Computed values

When LiAg$_2$PS$_4$ (I-42m, #121) is calculated with r2SCAN meta-GGA, the calculated VBM–CBM gap is 2.01 eV. We ran r2SCAN+U on Li$_3$Fe$_2$F$_7$ (C2/c, #15) and found that its density ρ is 3.39 g/cm^3 and its decomposition energy (negative if stable) is 54 meV atom⁻¹.